HgP2 (space group No. 8), arsenic incorporated on the phosphorus sublattice (AsP) (site 2 of 2), on 1 of 24 sublattice sites; LDA (remark: doubtful: it includes the strain energy of another functional's geometry); substitution energy: 0.17 eV
La2PdZnAs2O2 (space group No. 115), selenium incorporated on the arsenic sublattice (SeAs), on 1 of 8 sublattice sites; MACE-MPA-0 (machine-learned potential); substitution energy: -0.96 eV
Hf3Ta2Ge3 (space group No. 193), tin incorporated on the germanium sublattice (SnGe), on 1 of 12 sublattice sites; r²SCAN; substitution energy: 1.23 eV
ZrTi2C3 (space group No. 139), silicon incorporated on the carbon sublattice (SiC) (next to 2 Ti and 4 Zr), on 1 of 15 sublattice sites; PET-OMat-S (machine-learned potential); substitution energy: 3.37 eV